DFT results

- tetragonal LiZn$_2$GaSe$_4$ in I$\bar{4}$2m, tetragonal, Ti$_{\mathrm{Ga}}$ defect, 1 out of 4: r2SCAN substitution energy -0.57 eV
- TiPdGe in P31m, Nb substituting for Pd, 1 in 9: HSE06 substitution energy 0.42 eV
- Ba2OsInO6 in Fm-3m, La substituting for Ba, 1 in 8: PBEsol (remark: not the ground state; doubtful: two programs disagree under PBEsol) substitution energy -0.98 eV
- tetragonal YPtCuGa$_2$ in P4/nmm, tetragonal, Zr$_{\mathrm{Y}}$ defect, 1 out of 6: HSE06 substitution energy 1.14 eV